| Formula | System | Theory | Local spin population from Voronoi analysis [electrons] |
|---|---|---|---|
| m-HfO$_{2}$ | W-Al pair (W$_{Hf}$–Al$_{Hf}$), charge 0, spin 1/2, about C1 symmetry, nucleus: Hf with 7 O at 2.03 to 2.31 Å, 3.49 Å from the atom with the most spin | r2SCAN on HSE06 geometries | 0.004 |